First-principles data

Calculations on Ru6ZnGa5 (Cmmm) with DFT (r2SCAN) yield a mean Bader basin volume (Ru) of 16.2 Å³, a mean Bader basin volume (Zn) of 10.5 Å³ and a mean Bader basin volume (Ga) of 10.9 Å³.
With DFT (r2SCAN), we obtain for Mg2Pt9Ge (P4/mmm) a mean Bader basin volume (Mg) of 4.9 Å³, a mean Bader basin volume (Pt) of 17.8 Å³ and a mean Bader basin volume (Ge) of 11.9 Å³.
With DFT (r2SCAN), we obtain for Al₄Ag₄Y₃ (Immm) a mean Bader basin volume (Y) of 16.6 Å³, a mean Bader basin volume (Ag) of 26.3 Å³ and a mean Bader basin volume (Al) of 18.2 Å³.
With DFT (r2SCAN), we obtain for AuCuSrP (P4/nmm) a mean Bader basin volume (Sr) of 18.5 Å³, a mean Bader basin volume (Cu) of 12.5 Å³, a mean Bader basin volume (Au) of 26.5 Å³ and a mean Bader basin volume (P) of 24.7 Å³.
With DFT (r2SCAN), we obtain for AlMnAu₂ (P4/mmm) a mean Bader basin volume (Au) of 22.8 Å³, a mean Bader basin volume (Mn) of 11.0 Å³ and a mean Bader basin volume (Al) of 7.8 Å³.
Calculations on Cs8Sb2Se (Immm) with r2SCAN+rVV10 yield a mean Bader basin volume (Cs) of 41.1 Å³, a mean Bader basin volume (Sb) of 66.6 Å³ and a mean Bader basin volume (Se) of 52.1 Å³.
With DFT (r2SCAN), we obtain for Ga₅Au₃Y₂ (P4̄m2) a mean Bader basin volume (Y) of 16.5 Å³, a mean Bader basin volume (Au) of 25.8 Å³ and a mean Bader basin volume (Ga) of 16.4 Å³.
Calculations on La₆IO₁₂ (R3̄) with DFT (r2SCAN) yield a mean Bader basin volume (La) of 19.1 Å³, a mean Bader basin volume (I) of 11.7 Å³ and a mean Bader basin volume (O) of 15.5 Å³.
With DFT (r2SCAN), we obtain for TaZr₅Ge₄ (P4/m) a mean Bader basin volume (Zr) of 16.1 Å³, a mean Bader basin volume (Ta) of 21.1 Å³ and a mean Bader basin volume (Ge) of 21.9 Å³.
Calculations on Ag₃K₄O₆ (C2/m) with DFT (r2SCAN) yield a mean Bader basin volume (K) of 20.5 Å³, a mean Bader basin volume (Ag) of 19.6 Å³ and a mean Bader basin volume (O) of 16.7 Å³.
With DFT (r2SCAN), we obtain for RhAgSrF₆ (P312) a mean Bader basin volume (Ag) of 20.2 Å³, a mean Bader basin volume (Sr) of 18.4 Å³, a mean Bader basin volume (Rh) of 11.9 Å³ and a mean Bader basin volume (F) of 15.3 Å³.
Calculations on BiSn₂In₃ (P2₁/m) with DFT (r2SCAN) yield a mean Bader basin volume (In) of 26.0 Å³, a mean Bader basin volume (Sn) of 29.0 Å³ and a mean Bader basin volume (Bi) of 32.8 Å³.
With r2SCAN+rVV10, we obtain for C15H16BrNO5 (P-1) a mean Bader basin volume (C) of 9.6 Å³, a mean Bader basin volume (H) of 6.3 Å³, a mean Bader basin volume (O) of 16.1 Å³, a mean Bader basin volume (N) of 6.6 Å³ and a mean Bader basin volume (Br) of 35.8 Å³.
With DFT (r2SCAN), we obtain for Ag₄Pt₃ (C2/m) a mean Bader basin volume (Pt) of 17.5 Å³ and a mean Bader basin volume (Ag) of 15.3 Å³.
With r2SCAN+rVV10, we obtain for AlPb₂CsCl₈ (P1̄) a mean Bader basin volume (Cs) of 37.1 Å³, a mean Bader basin volume (Pb) of 24.2 Å³, a mean Bader basin volume (Al) of 4.2 Å³ and a mean Bader basin volume (Cl) of 31.3 Å³.
Calculations on ScLaTe₂ (R3m) with r2SCAN+rVV10 yield a mean Bader basin volume (La) of 27.1 Å³, a mean Bader basin volume (Sc) of 12.5 Å³ and a mean Bader basin volume (Te) of 38.8 Å³.
Calculations on GaYGe (Cc) with DFT (r2SCAN) yield a mean Bader basin volume (Y) of 16.7 Å³, a mean Bader basin volume (Ga) of 20.6 Å³ and a mean Bader basin volume (Ge) of 25.0 Å³.
With DFT (r2SCAN), we obtain for SnIn₃Cu₈ (P3m1) a mean Bader basin volume (Cu) of 13.1 Å³, a mean Bader basin volume (In) of 17.8 Å³ and a mean Bader basin volume (Sn) of 19.8 Å³.
Calculations on In₅Mg₄Ca (P4/mmm) with DFT (r2SCAN) yield a mean Bader basin volume (Ca) of 15.7 Å³, a mean Bader basin volume (Mg) of 8.1 Å³ and a mean Bader basin volume (In) of 38.3 Å³.
Calculations on Cu₇O₂₀Te₂S₂ (P1̄) with DFT (r2SCAN) yield a mean Bader basin volume (Cu) of 9.7 Å³, a mean Bader basin volume (Te) of 17.9 Å³, a mean Bader basin volume (S) of 3.5 Å³ and a mean Bader basin volume (O) of 13.9 Å³.
Calculations on Pd₉ScCa₂ (P4/mmm) with DFT (r2SCAN) yield a mean Bader basin volume (Ca) of 11.3 Å³, a mean Bader basin volume (Sc) of 9.8 Å³ and a mean Bader basin volume (Pd) of 18.6 Å³.
Calculations on Fe₄TiZr₂As₄ (Pm) with DFT (r2SCAN) yield a mean Bader basin volume (Zr) of 14.1 Å³, a mean Bader basin volume (Ti) of 10.7 Å³, a mean Bader basin volume (Fe) of 13.1 Å³ and a mean Bader basin volume (As) of 22.0 Å³.
With DFT (r2SCAN), we obtain for Mo₂SbS₂ (P2₁/m) a mean Bader basin volume (Mo) of 14.1 Å³, a mean Bader basin volume (Sb) of 25.9 Å³ and a mean Bader basin volume (S) of 20.9 Å³.
With DFT (r2SCAN), we obtain for Zn₄PtY₅ (P4/mmm) a mean Bader basin volume (Y) of 16.9 Å³, a mean Bader basin volume (Pt) of 30.0 Å³ and a mean Bader basin volume (Zn) of 27.1 Å³.